a-InGaZnO₄ (low density, 4.75 g/cc), O atom (bonded to 2 In, 1 Ga and 1 Zn; 3.88 Å from the defect) at interstitial H (charge +1; as a hydroxyl; nearest metals In at 2.7 Å, In at 2.8 Å, Zn at 2.9 Å, In at 3.2 Å and In at 3.6 Å) by HSE06 on r2SCAN geometries (remark: such values missed their lab check; a learned potential made the glass; includes a lasting rearrangement of the glass) -> quadrupole coupling C_Q of ¹⁷O -3.25 MHz